First-principles data

Calculations on an O atom (neighbours Ga at 1.88 Å (which has 4 O), In at 2.07 Å (5 O), Ga at 2.14 Å (5 O), In at 2.42 Å (4 O); 3.25 Å from the defect) at an O vacancy (charge +1; the missing O was bonded to 1 In, 1 Ga and 1 Zn; nearest metals Zn at 1.9 Å, In at 2.1 Å, Ga at 2.1 Å, Ga at 3.1 Å and Zn at 3.7 Å) in low-density non-crystalline InGaZnO4 (mass density 4.75 g/cm³) with LAK on r2SCAN geometries (remark: a learned potential made the glass; this form is never the stable one in HSE06) yield a s-orbital spin population in the atom's PAW sphere of 0.004 electrons and a p spin population ρp inside the atom's PAW sphere of 0.040 electrons.